Simulation summary

| Formula | Symmetry | System | Method | Remark | Result |
|---|---|---|---|---|---|
| Hf2Al | I4/mcm, no. 140 | silicon on the aluminum site (Si_Al), 25% Si doping | HSE06 | - | average DOS within approximately ±0.4 eV of the Fermi level 0.656 states/eV per atom |
| VB3 | C2/m, no. 12 | - | HSE06 | - | calculated VBM–CBM gap 0.0 eV |
| Sr2ScNbO6 | C2/m, no. 12 | nitrogen on the oxygen site (N_O) (5-fold site), 1-in-24 replacement | vdW-DF-C09 | - | M_tot per cell 1 μ_B; maximum local spin moment 0.623 μ_B |
| WTi2O6 | - | (10-10) thin film, thickness ≈ 13 Å, indices referred to the ordered cell, V substituted for the outermost Ti | HISS | - | maximum local spin moment 1.692 μ_B |
| La4SbTe7 | P-4m2 | I substituting for Te (site 2 of 5), 1 in 14 | WC | - | average DOS within approximately ±0.4 eV of the Fermi level 0.213 states/eV per atom |
| HfZr2Cu | P4/mmm, no. 123 | (1 1 0) facet, 6.7 Å thin film | PBEsol | - | surface formation energy 1.9 J/m² |
| Ba3Al2Ge2 | Immm | (100) surface, 10.8 Å film | PBEsol | - | calculated VBM–CBM gap 0.0 eV |
| CsBeF3 | P212121 | (001) surface, 12.9 Å film | HISS | doubtful: it includes the strain energy of another functional's geometry | surface formation energy 0.1 J/m² |
| Sr8AsP5 | I-4, no. 82 | - | MGGAC | - | average DOS within approximately ±0.4 eV of the Fermi level 0.873 states/eV per atom |
| NiAgCu2 | I4/mmm | (100) surface, 7.5 Å film | LDA | - | E_vac − E_F 4.9 eV |
| InAl5 | P4/mmm, no. 123 | (1 1 0) facet, 10.4 Å thin film | r2SCAN | - | ⟨d_NN⟩ 2.847 angstrom; vertical distance between the film's topmost and bottommost nuclei 9.703 angstrom; shortest interatomic distance 2.797 angstrom |
| Ta2Nb2RuCo7 | C2/m | Au substituting for Co (site 3 of 4), 1 in 21 | HSE06 | doubtful: it includes the strain energy of another functional's geometry | energy of substitution 0.2 eV |
| YSc2PtGa3Ge2 | Amm2 | (010) surface, 17.8 Å film | r2SCAN+SOC | doubtful: it includes the strain energy of another functional's geometry | surface formation energy 0.9 J/m² |
| Ba2Ag4Bi3Sb | P-4m2, no. 115 | - | r2SCAN | - | average DOS within approximately ±0.4 eV of the Fermi level 0.359 states/eV per atom |
| BaSbAs | P21/m | (010) surface, 10.7 Å film | HSE06 | doubtful | average DOS within approximately ±0.2 eV of the Fermi level 0.411 states/eV per atom |
| Mg4La5Ag | P4/mmm, no. 123 | indium on the silver site (In_Ag), 1-in-4 replacement | PBEsol | - | energy of substitution -0.5 eV |